Q: What does SevenNet-0 (machine-learned potential) give for a neutral vacancy on the O sublattice (V(O)) (site 4 of 8) in Ga2Mg3GeO8 in Cm (28-atom simulation cell, with respect to the elemental phases)?
A: The E_form is 5.7 eV.